Sr3Au2Ga4 (space group C2/m), (110) facet, 8.3 Å thick film
functional: PBEsol
work function Φ: 3.16 eV

Sc3Se (space group I-4), (100) facet, 11.0 Å thick film
functional: r2SCAN
work function Φ: 2.90 eV

TiPdSi (space group Pnma), Zr at the Ti position, 1 out of 8
functional: PET-MAD-S 1.6 (machine-learned potential)
energy of substitution: -0.38 eV

AgCuCdSiS4 (space group I-4), Br at the S position, 1 out of 16
functional: r2SCAN
unit-cell parameter a: 5.685 Å
c-axis length: 10.47 Å
average distance from the dopant site to its 4 nearest neighbors: 2.841 Å
ΔV_atom/V_atom: 2.846 %

Ba2EuCu6Al3 (space group C2/m)
functional: HSE06
spin polarization around the Fermi energy: -1.95 %
maximum spin magnetic moment on a single atom: 6.987 μ_B
BaCu2Al–EuCu2Al mixing energy (R-3m endmembers as reference): 5.252 meV/atom

BaScAuSe3 (space group P2_1/m), (010) facet, 10.2 Å thick film
functional: PET-MAD-S 1.6 (machine-learned potential)
E_surf: 0.55 J/m²

FrRb3Se2 (space group P-4m2), neutral Fr vacancy, supercell size: 24 atoms, reference: pure elements
functional: MS-B86bl
remark: doubtful: it includes the strain energy of another functional's geometry
E_f: 2.14 eV

Sr4HfO6 (space group R-3c), neutral Sr vacancy (8-fold site), supercell size: 44 atoms, reference: pure elements
functional: PBEsol
E_f: 8.20 eV

RhPt5Zn6 (space group P2/m), neutral Zn vacancy (next to 6 Pt, 2 Rh and 4 Zn), 24 atoms/cell
functional: PBEsol
N(E) within ~0.4 eV of EF: 0.354 states/eV per atom

AgAl6 (space group R-3m), (11-20) facet, 4.3 Å thick film
functional: HSE06
remark: doubtful: it includes the strain energy of another functional's geometry
E_surf: 1.00 J/m²

Sc3As2S (space group P-3m1)
functional: PBEsol
K0: 96 GPa

AgMnSe2 (space group P-3m1)
functional: r2SCAN
heat of formation: -0.52 eV per atom

MgB2F8 (space group C2/m)
functional: SevenNet-l3i5+D3(BJ) (machine-learned potential)
K0: 24 GPa

Sr2CaP4 (space group Fdd2), (010) facet, 12.8 Å thick film
functional: LDA
ionization potential (IP): 3.51 eV

cubic SrFeO3, Mo at the Sr position, 1 out of 7
functional: PBEsol
ΔV_atom/V_atom: 0.420 %

BaBi5 (space group Immm)
functional: SevenNet-0 (machine-learned potential)
remark: doubtful: it relaxed to a cell whose proportions differ from the given one's by over 8%
cell volume per atom: 36.7 Å³/atom

orthorhombic MgGeN2 (space group Pna2_1), Be at the Ge position, 1 out of 8
functional: mBEEF
remark: doubtful: it includes the strain energy of another functional's geometry
energy of substitution: 2.90 eV

TiP2S6 (space group R3), isolated sheet, layer number N = 1
functional: HSE06+D3
average distance from each atom to its closest neighbor: 2.067 Å
thickness between the outermost atoms: 3.216 Å
unit-cell parameter a: 6.015 Å

MoSi2O6 (space group C2/c), (001) surface, 7.3 Å film
functional: PBEsol
electron affinity (EA): 5.76 eV

CsMnBiCl6 (space group P312)
functional: DSH
calculated widest gap in the density of states around EF: 6.446 eV
calculated E_LUMO − E_HOMO: 6.446 eV
maximum spin magnetic moment on a single atom: 4.671 μ_B

RbSbF3Br (space group P-1)
functional: HSE06
heat of formation: -2.27 eV per atom

PuRh2Si2 (space group I4/mmm), Al substituting for Si, 1 in 10
functional: LDA
remark: not the ground state
N(E) within ~0.4 eV of EF: 1.652 states/eV per atom
spin polarization around the Fermi energy: 72.50 %
net spin magnetization integrated over the cell: 26.55 μ_B
maximum spin magnetic moment on a single atom: 4.835 μ_B

InSn3Te4 (space group P4/mmm), neutral In vacancy, 32 atoms/cell
functional: r2SCAN
N(E) within ~0.4 eV of EF: 0.245 states/eV per atom

P2S3 (space group Pnma)
functional: TM
remark: doubtful: it includes the strain energy of another functional's geometry
heat of formation: -0.10 eV per atom
lab value: P2S3 (phase not stated): formation enthalpy -80 kJ/mol

NiCu3 (space group Pmmn), (001) surface, 17.2 Å film
functional: r2SCAN
average distance from each atom to its closest neighbor: 2.471 Å
film thickness (nucleus to nucleus): 15.60 Å
minimum interatomic distance: 2.426 Å

ZrCd (space group P4/nmm), (101) facet, 8.7 Å thick film
functional: WC+SOC
N(E) within ~0.2 eV of EF: 1.042 states/eV per atom

Ge2Si7C (space group R3m), neutral Si vacancy (site 1 of 7), 30-atom cell
functional: r2SCAN-L
N(E) within ~0.4 eV of EF: 0.137 states/eV per atom

Co2AlGe2 (space group P-3m1)
functional: HSE06
remark: doubtful: it includes the strain energy of another functional's geometry
heat of formation: -0.11 eV per atom

NpIr2Si2 (space group P4/nmm)
functional: HSE06
remark: not the ground state
N(E) within ~0.2 eV of EF: 0.500 states/eV per atom
spin polarization around the Fermi energy: 16.95 %
maximum spin magnetic moment on a single atom: 3.583 μ_B

CaCr2O6 (space group C2/m)
functional: PBEsol
maximum spin magnetic moment on a single atom: 0.962 μ_B

Na3AuO2 (space group P42/mnm), (100) surface, 4.8 Å film
functional: r2SCAN+D3(BJ)-ATM
ionization potential (IP): 3.33 eV

La3IrPd2Sn3 (space group P-62m), neutral native La interstitial, supercell size: 27 atoms, reference: pure elements
functional: r2SCAN
remark: doubtful: the cell's symmetry or starting geometry may have kept it from a lower structure
E_f: 5.12 eV